Within DFT (r2SCAN), P on Si's site near Si on Ni's site in NiSi (nickel monosilicide) (Pnma) is found to have a distance from the P defect atom to the nearest Si site of the perfect lattice of 0.16 Å.